GGA-PBE predicts that Sr<sub>3</sub>CdFe<sub>2</sub>O<sub>6</sub> [C2/m, No. 12] has a d<sub>min</sub>(Sr–first shell) of 2.656 Å and a longest Sr bond length in the first coordination shell of 2.736 Å. GGA-PBE predicts that SrPSe<sub>3</sub> [P2<sub>1</sub>/c, No. 14] has a d<sub>min</sub>(Sr–first shell) of 3.201 Å and a longest Sr bond length in the first coordination shell of 3.386 Å. GGA-PBE gives Sr<sub>2</sub>InTaO<sub>6</sub> [C2/m, No. 12] a d<sub>min</sub>(Sr–first shell) of 2.516 Å and a longest Sr bond length in the first coordination shell of 2.639 Å.